Simulation summary

compound, case, method, remark, Bader effective charge of hafnium in the ground state [e], "net Bader charge of the core-ionized hafnium atom, core-hole charge included [e]"
"fluorinated monoclinic HfO2(001), with 7.6 bridging F per nm²", "surface Hf atom (bonded to 4 O and 2 F, and to F of the adsorbate; 1.5 Å below the adsorbate-free surface's top heavy atom) beside reacted NF3 (split into NO (with O from the slab, with no bond to the surface) and 3 × F (on Hf)), coverage 0.95 per nm²", r2SCAN on r2SCAN+rVV10 geometries, "one of several forms of this termination; the surface is metastable, as it has a lower form; other products may be lower", 2.72, 2.89